Crystal & Symmetry & Method & Mean atomic volume [Å3/atom] \\
\hline
Cd2SSe & R3m & DFT (LDA) & 26 \\